Simulation summary

| Crystal | Symmetry | Method | Remark | E_f [eV atom⁻¹] |
|---|---|---|---|---|
| Co₅Ti₆W | Immm, No. 71 | mBEEF | doubtful: it includes the strain energy of another functional's geometry | -0.42 |
| CSi₆Sn₅ | C2, No. 5 | SevenNet-0 (machine-learned potential) | - | 0.30 |
| Co₂InNb₂ | P4/mbm, No. 127 | MS0 | doubtful: it includes the strain energy of another functional's geometry | -0.15 |
| CoV₅ | Cmmm, No. 65 | hybrid DFT (HSE06) | doubtful: it includes the strain energy of another functional's geometry | -0.02 |
| LaTi₂Zn₉ | R3̄m, No. 166 | r²SCAN+rVV10 | doubtful: it includes the strain energy of another functional's geometry | -0.29 |
| InNa₅O₄ | Pmmn, No. 59 | DFT (LDA) | doubtful: it includes the strain energy of another functional's geometry | -1.64 |
| AlCu₃Nb₂ | P6₃/mmc, No. 194 | PET-OMat-S (machine-learned potential) | - | -0.14 |
| Br₆K₅Rb | Cm, No. 8 | PET-OMAD-S+D3(BJ) (machine-learned potential) | - | -1.96 |